First-principles data

We ran PBE on tetragonal SiS2 (No. 122) (under uniaxial strain of -4.5% in the [100] direction) and found that its E_strain is 4.633 meV/atom and its longitudinal stress in uniaxial tension (+) or compression (−) is -1.434 GPa.
When W2ZnMgO8 (No. 3) is calculated with PBEsol, the shortest Zn–neighbor distance in the first coordination shell is 2.025 Å and the distance from Zn to its farthest first-shell neighbor is 2.191 Å.